DFT results

| crystal | space group | functional | ε_∞ (PBEsol) |
|---|---|---|---|
| orthorhombic GeSe | - | PBEsol, on the structure from r2SCAN+rVV10 | 17.66 |
| rubidium mercury scandium selenide RbHgScSe₃ | Cmcm, orthorhombic | PBEsol, on the structure from r2SCAN+rVV10 | 7.45 |
| cesium mercury scandium selenide CsHgScSe₃ | Cmcm, orthorhombic | PBEsol, on the structure from r2SCAN+rVV10 | 7.32 |
| Ba(IO₃)₂ | Cm, monoclinic | PBEsol, on the structure from optB86b-vdW | 3.78 |
| lithium vanadium oxide LiVO₃ | C2/m, monoclinic | PBEsol, on the structure from r2SCAN+rVV10 | 4.62 |
| CsLuF4 | Cmcm | PBEsol, on the structure from r2SCAN | 2.16 |
| AgSb₂Se₃Cl | P2₁/m, monoclinic | PBEsol, on the structure from r2SCAN+rVV10 | 15.64 |
| rubidium gold phosphide RbAuP | Cmce, orthorhombic | PBEsol, on the structure from r2SCAN+rVV10 | 7.78 |
| cesium oxide Cs₂O₂ | Immm, orthorhombic | PBEsol, on the structure from HSE06 | 3.21 |
| rubidium lithium hafnium selenide RbLiHfSe₃ | Cmcm, orthorhombic | PBEsol, on the structure from r2SCAN | 7.31 |
| ZrV2O6Br2 | P-3m1 | PBEsol, on the structure from r2SCAN | 4.58 |